DFT results

Compound; Space group; Method; Result
Rh5Pt; #123; HSE; calculated energy band gap 0.00 eV
MgZnHg2SeTe3; Pmm2; r²SCAN-L; average electron effective mass 0.06 m_0